At the SevenNet-0 (machine-learned potential) level, a neutral Pb vacancy defect in K2PbHfSe4 [P2/m, #10] (32-atom cell, from the pure elements) shows a formation enthalpy of 1.55 eV.

At the PBEsol level, a neutral Zn vacancy (next to 4 Te) in CdZn2STe2 [P3m1] (24-atom cell, from the pure elements) (remark: doubtful) shows a formation enthalpy of 2.19 eV.

At the HSE06 level, a neutral Ga vacancy defect in TaNiGa [F-43m, #216] (24-atom cell, from the pure elements) (remark: doubtful: it includes the strain energy of another functional's geometry) shows a formation enthalpy of 4.93 eV.

According to r²SCAN, a neutral Co vacancy defect in HfCo2 [Fd-3m, #227] (24-atom cell, Hf-rich) (remark: doubtful: the cells may differ in a second way, such as a distortion that only some of them made, so their differences needn't come from the stated change) has a formation enthalpy of 0.21 eV.

According to HSE06, neutral antisite Al on the Ru sublattice (next to 8 Al, 3 Ni and 3 Ru) in Ru2CoNi3Al6 [P3m1, #156] (48-atom cell, from the pure elements) (remark: doubtful: it includes the strain energy of another functional's geometry) has a formation enthalpy of 1.19 eV.

At the HSE06 level, a neutral Mg vacancy defect (site 1 of 3) in Mg3Ga2O6 [R3m, #160] (33-atom cell, from the pure elements) (remark: doubtful: it includes the strain energy of another functional's geometry) shows a formation enthalpy of 9.85 eV.

At the HSE06 level, a neutral O interstitial in SrNiCuSi [P-6m2, #187] (32-atom cell, from the pure elements) (remark: doubtful: it includes the strain energy of another functional's geometry) shows a formation enthalpy of -3.87 eV.

According to HSE06, a neutral Ga vacancy defect (site 1 of 2) in MgGa3 [I4/mmm, #139] (36-atom cell, Mg-rich) (remark: doubtful: it includes the strain energy of another functional's geometry) has a formation enthalpy of 0.19 eV.

According to r²SCAN, neutral antisite Pd on the In sublattice in RhPd2In4 [I4/mmm, #139] (28-atom cell, from the pure elements) has a formation enthalpy of -0.03 eV.

At the PET-MAD-S 1.6 (machine-learned potential) level, a neutral Y vacancy defect (next to 2 As, 1 P and 3 Te) in Y6As2PTe3 [P-1, #2] (36-atom cell, from the pure elements) shows a formation enthalpy of 2.23 eV.

At the HSE06 level, a neutral P vacancy defect in Ge3P4 [P-43m, #215] (28-atom cell, Ge-rich) (remark: doubtful: it includes the strain energy of another functional's geometry) shows a formation enthalpy of 2.15 eV.

At the N12 level, a neutral Ge vacancy defect (site 6 of 8) in SnGe8Si3 [Cm, #8] (24-atom cell, from the pure elements) (remark: doubtful: it includes the strain energy of another functional's geometry) shows a formation enthalpy of 2.24 eV.

According to r²SCAN, a neutral In-on-Ga antisite in Ba3In3Ga2 [P63/mmc] (32-atom cell, from the pure elements) has a formation enthalpy of -0.15 eV.

At the PBEsol level, neutral antisite Cd on the Zn sublattice in Cd3ZnSe2Te2 [Pmm2, #25] (32-atom cell, from the pure elements) shows a formation enthalpy of 0.04 eV.

At the N12 level, a neutral Ba vacancy defect (site 2 of 2) in Ba2LaYSe4 [P2/m, #10] (32-atom cell, from the pure elements) (remark: doubtful: it includes the strain energy of another functional's geometry) shows a formation enthalpy of 1.70 eV.

At the r²SCAN level, a neutral Ca vacancy defect in CaScS2 [R-3m, #166] (28-atom cell, from the pure elements) shows a formation enthalpy of 1.63 eV.

At the PBEsol level, a neutral H interstitial in K2GeCl6 [I4/m, #87] (36-atom cell, from the pure elements) shows a formation enthalpy of 0.60 eV.

At the rev-vdW-DF2 level, a neutral Nb-on-Hf antisite in Hf2NbAl [P4/mmm] (32-atom cell, from the pure elements) (remark: doubtful: it includes the strain energy of another functional's geometry) shows a formation enthalpy of 0.15 eV.

According to PBEsol, neutral antisite Zn on the Mg sublattice (site 3 of 3) in Mg5ZnO6 [P4/mmm, #123] (48-atom cell, from the pure elements) has a formation enthalpy of 2.82 eV.

According to r²SCAN, a neutral Gd vacancy defect in GdOs2 [P63/mmc, #194] (36-atom cell, Gd-rich) has a formation enthalpy of 3.56 eV.

At the HSE06 level, a neutral O vacancy defect (site 4 of 4) in UPb2TeO8 [P21/c, #14] (24-atom cell, from the pure elements) shows a formation enthalpy of 1.91 eV.

At the SevenNet-0 (machine-learned potential) level, a neutral Pd vacancy defect (site 1 of 5) in ZrPd12Bi3 [P4/mmm, #123] (32-atom cell, from the pure elements) shows a formation enthalpy of 1.63 eV.

At the LDA level, a neutral In vacancy defect in Y10In3Te3 [P-62m, #189] (32-atom cell, from the pure elements) (remark: doubtful: it includes the strain energy of another functional's geometry) shows a formation enthalpy of 3.15 eV.

At the PBEsol level, a neutral Li interstitial in In3Al2N3As2 [Cm] (30-atom cell, from the pure elements) shows a formation enthalpy of -0.18 eV.

At the PBEsol level, neutral antisite Ti on the Sr sublattice in Sr2ZrTiO6 [I4/m, #87] (30-atom cell, from the pure elements) shows a formation enthalpy of 3.14 eV.

According to r²SCAN, neutral antisite Pd on the Cd sublattice in Pd5CdP [P4/mmm, #123] (28-atom cell, from the pure elements) has a formation enthalpy of 1.39 eV.

At the LDA level, a neutral Nb vacancy defect (site 6 of 6) in ordered NbAs0.375P0.625 [Amm2, #38] (32-atom cell, from the pure elements) (remark: doubtful: it includes the strain energy of another functional's geometry) shows a formation enthalpy of 4.41 eV.

At the r²SCAN+SOC level, a neutral Cu vacancy defect (5-fold site) in Sr2AgCu3P4 [P-4m2, #115] (30-atom cell, from the pure elements) (remark: doubtful: it includes the strain energy of another functional's geometry) shows a formation enthalpy of 1.06 eV.

At the PBEsol level, a neutral Al vacancy defect in KAlC2O6 [R-3, #148] (40-atom cell, from the pure elements) shows a formation enthalpy of 12.15 eV.

According to BEEF-vdW, a neutral Zn vacancy (site 1 of 3) in Ba2Zn4InGe3 [P-4m2] (30-atom cell, from the pure elements) (remark: doubtful: it includes the strain energy of another functional's geometry) has a formation enthalpy of 0.80 eV.

According to PBEsol, a neutral Sc vacancy defect in LaScGa2 [P4/mmm, #123] (32-atom cell, from the pure elements) has a formation enthalpy of 2.00 eV.

According to HSE06, a neutral Au vacancy defect (site 3 of 3) in Ba2Au4Ga3Sn [P-4m2, #115] (30-atom cell, from the pure elements) (remark: doubtful: it includes the strain energy of another functional's geometry) has a formation enthalpy of 1.66 eV.